DFT results

formula	space group	method	calculated density [g/cm³]	energy above the convex hull of competing phases [meV/atom]	energy of cohesion [eV/atom]	N(E_F) [per eV per atom]
AgSbTe3	P2_1/m	r2SCAN+rVV10	7.11	12	2.77	0.36